When Gd on C's site in C (space group Fd-3m) (with the pure elements as reservoirs) is calculated with rev-vdW-DF2 with HSE06 band edges (remark: not converged with the cell's size; the guest's 4f shell is frozen; not checked against measurements), the defect formation enthalpy with the Fermi energy at midgap is 17.00 eV and the lowest-formation-energy charge state at midgap is -1 e.

We ran HSE06 on substitutional potassium on the tin site (K_Sn) in tetragonal SnO (with the pure elements as reservoirs) (remark: an unsure finite-size correction; not checked against measurements) and found that its defect formation enthalpy with the Fermi energy at midgap is -0.98 eV, its lowest-formation-energy charge state at midgap is -1 e and its ΔEf(q = -1) with the Fermi energy at the VBM is -0.81 eV.

We ran HSE06 on titanium in an interstitial position (Ti_i) in beta-MoSi2 (with the pure elements as reservoirs) (remark: an unsure finite-size correction; a lower state may be missing; a hybrid suits this metal reservoir poorly; not checked against measurements) and found that its defect formation enthalpy with the Fermi energy at midgap is 7.05 eV, its lowest-formation-energy charge state at midgap is 0.00 e, its ΔEf(q = +2) with the Fermi energy at the VBM is 6.83 eV and its ΔEf(q = 0) with the Fermi energy at the VBM is 7.05 eV.

We ran r²SCAN with HSE06 band edges on substitutional hydrogen on the germanium site (H_Ge) in zinc-blende Ge0.5Si0.5 (space group F-43m, cubic) (with the pure elements as reservoirs) (remark: not checked against measurements) and found that its defect formation enthalpy with the Fermi energy at midgap is 3.25 eV and its lowest-formation-energy charge state at midgap is -1 e.

We ran rev-vdW-DF2 with HSE06 band edges on fluorine in an interstitial position (F_i) in cubic InAs (space group F-43m, cubic) (with the pure elements as reservoirs) (remark: a lower state may be missing; not checked against measurements) and found that its defect formation enthalpy with the Fermi energy at midgap is -2.30 eV and its lowest-formation-energy charge state at midgap is -1 e.

We ran HSE06 on interstitial N in CuAu-ordered GaAlAs2 (space group P-4m2) (an ordered alloy, with the pure elements as reservoirs) (remark: a lower state may be missing; not checked against measurements) and found that its defect formation enthalpy with the Fermi energy at midgap is 2.03 eV, its lowest-formation-energy charge state at midgap is 0.00 e, its ΔEf(q = +1) with the Fermi energy at the VBM is 1.97 eV, its ΔEf(q = 0) with the Fermi energy at the VBM is 2.03 eV and its ΔEf(q = -1) with the Fermi energy at the VBM is 2.99 eV.

When substitutional scandium on the gallium site (Sc_Ga) in β-Ga2O3 (on the 4i site with 6 O neighbours at a mean 2.00 Å, with the pure elements as reservoirs) is calculated with r²SCAN with HSE06 band edges (remark: not checked against measurements), the defect formation enthalpy with the Fermi energy at midgap is -4.16 eV and the lowest-formation-energy charge state at midgap is 0.00 e.

When substitutional phosphorus on the silicon site (P_Si) in alpha-Si3N4 (on the 6c site with 4 N neighbours at a mean 1.73 Å, with the pure elements as reservoirs) is calculated with r²SCAN with HSE06 band edges (remark: not checked against measurements), the defect formation enthalpy with the Fermi energy at midgap is 3.00 eV and the lowest-formation-energy charge state at midgap is 1 e.

When substitutional lanthanum on the lithium site (La_Li) in rhombohedral LiNbO3 (space group R3c, rhombohedral) (with the pure elements as reservoirs) is calculated with HSE06 (remark: a hybrid suits this metal reservoir poorly; not checked against measurements), the defect formation enthalpy with the Fermi energy at midgap is -3.90 eV, the lowest-formation-energy charge state at midgap is 2 e, the ΔEf(q = +3) with the Fermi energy at the VBM is -9.85 eV, the ΔEf(q = +2) with the Fermi energy at the VBM is -9.13 eV and the ΔEf(q = +1) with the Fermi energy at the VBM is -4.78 eV.

We ran rev-vdW-DF2 with HSE06 band edges on substitutional tantalum on the tungsten site (Ta_W) in WO3 (space group P21/c, monoclinic) (with the pure elements as reservoirs) (remark: not checked against measurements) and found that its defect formation enthalpy with the Fermi energy at midgap is -0.84 eV and its lowest-formation-energy charge state at midgap is -1 e.

When interstitial Mg in zinc-blende GaAs (space group F-43m) (with the pure elements as reservoirs) is calculated with rev-vdW-DF2 with HSE06 band edges (remark: a lower state may be missing; not checked against measurements), the defect formation enthalpy with the Fermi energy at midgap is 1.31 eV and the lowest-formation-energy charge state at midgap is 2 e.

When Be on Ge's site in GeSi3 (space group P-4m2) (an ordered alloy, with the pure elements as reservoirs) is calculated with rev-vdW-DF2 with HSE06 band edges (remark: not checked against measurements), the defect formation enthalpy with the Fermi energy at midgap is 1.45 eV and the lowest-formation-energy charge state at midgap is -2 e.

We ran HSE06 on substitutional lithium on the zirconium site (Li_Zr) in ferroelectric orthorhombic ZrO2 (with the pure elements as reservoirs) (remark: a hybrid suits this metal reservoir poorly; not checked against measurements) and found that its defect formation enthalpy with the Fermi energy at midgap is 6.89 eV, its lowest-formation-energy charge state at midgap is -3 e, its ΔEf(q = +1) with the Fermi energy at the VBM is 9.46 eV, its ΔEf(q = 0) with the Fermi energy at the VBM is 10.51 eV, its ΔEf(q = -1) with the Fermi energy at the VBM is 11.72 eV and its ΔEf(q = -3) with the Fermi energy at the VBM is 15.18 eV.

We ran rev-vdW-DF2 with HSE06 band edges on interstitial Fe in wurtzite CdS (space group P63mc) (with the pure elements as reservoirs) (remark: a lower state may be missing; not checked against measurements) and found that its defect formation enthalpy with the Fermi energy at midgap is 1.75 eV and its lowest-formation-energy charge state at midgap is 2 e.

We ran HSE06 on carbon in an interstitial position (C_i) in α-AlF3 (with the pure elements as reservoirs) (remark: a lower state may be missing; not checked against measurements) and found that its defect formation enthalpy with the Fermi energy at midgap is 7.02 eV, its lowest-formation-energy charge state at midgap is 0.00 e, its ΔEf(q = +2) with the Fermi energy at the VBM is -1.79 eV, its ΔEf(q = 0) with the Fermi energy at the VBM is 7.02 eV, its ΔEf(q = -1) with the Fermi energy at the VBM is 14.42 eV and its ΔEf(q = -2) with the Fermi energy at the VBM is 24.48 eV.

When substitutional phosphorus on the oxygen site (P_O) in macedonite (PbTiO3) (on the 1b site with 1 Ti neighbours at a mean 1.76 Å, with the pure elements as reservoirs) is calculated with rev-vdW-DF2 with HSE06 band edges (remark: an unsure finite-size correction; a lower state may be missing; not checked against measurements), the defect formation enthalpy with the Fermi energy at midgap is 5.89 eV and the lowest-formation-energy charge state at midgap is 7 e.